According to r2SCAN+rVV10, the reaction Ru(tmm)(CO)3 → C7H5O3Ru* + H* (by C-H scission; Ru(tmm)(CO)3 = tricarbonyl(trimethylenemethane)ruthenium) at a full inhibitor layer of 1,3-dimethylimidazol-2-ylidene (bound by IMe → C5H7N2* + ½ H2; 3.8 per nm²), less one molecule per cell, on Ru(0001) (clean surface) (1.57 nm² supercell) (remark: not checked against measurements) has a reaction energy before product desorption, relative to the separated reactants of -1.03 eV.
At the rev-vdW-DF2 level, the reaction cyclo[CCHCCHCH]* → CHCCHCHC* on N-terminated ε-TaN(10-11) (remark: not checked against measurements) shows a Δ_rE for separately adsorbed species of -0.22 eV.
At the rev-vdW-DF2//r2SCAN+rVV10 level, the reaction [C2H3O2]* + CoCp2 → C5H5* + [C2H3O2]Co(C5H5) (CoCp2 = bis(cyclopentadienyl)cobalt) at a full inhibitor layer of acetic acid (bound by AcOH + OH* → C2H3O2* + H2O; 3.4 per nm²) on amorphous SiO2 with 4.1×10¹⁴ OH/cm² (1.45 nm² supercell) (remark: not checked against measurements; one patch of a glass that a learned potential made; the slab has a lower form) shows a reaction energy before product desorption, relative to the separated reactants of 0.91 eV and an E(separated products) − E(separated reactants) of 1.33 eV.
According to r2SCAN+rVV10, the reaction H* + H* → H2(g) (recombinative desorption) at two neighbouring rebonded atoms at a step's foot (Si-H and Ge-H) on otherwise clean Si(001)-2×1 with rebonded SB steps (4.73 nm² cell) (remark: not checked against measurements; a structure isn't fully relaxed; the steps were kept buckled, though a level form with spins is lower in some methods) has a ΔE to the non-interacting products (reaction energy) of 1.78 eV, an energy of reaction to the adsorbed products (desorption not included) of 1.72 eV and a desorption energy of the gaseous product of 0.06 eV.
According to r2SCAN+rVV10//rev-vdW-DF2, acac* → CH3CCHC(CH3)O* + O* on Al/Ir-terminated IrAl(110) (acac: acetylacetonate) (remark: not checked against measurements) has a Δ_rE for separately adsorbed species of -0.30 eV.
According to optB88-vdW//r2SCAN+rVV10, the reaction RuO4 → RuO3* + O* on Ir(111) (clean surface) (1.02 nm² supercell) (remark: not checked against measurements) has a reaction energy before product desorption, relative to the separated reactants of -2.79 eV.
According to RPBE//rev-vdW-DF2, the reaction Al(CH3CH(CH2)CH3)2* → Al(CH3CH(CH2)CH3)* + CH3CH(CH2)CH3* on Al-terminated γ-TiAl(110) (remark: this method puts whole depositions too far uphill) has a Δ_rE for separately adsorbed species of -0.38 eV.
At the r2SCAN+rVV10//rev-vdW-DF2 level, adsorbed TaBr5 + adsorbed Al → adsorbed TaBr4 + adsorbed AlBr on Al-terminated Al3Ta(110) (remark: this method puts whole depositions too far uphill; the surface itself rearranges) shows a Δ_rE for separately adsorbed species of -0.72 eV.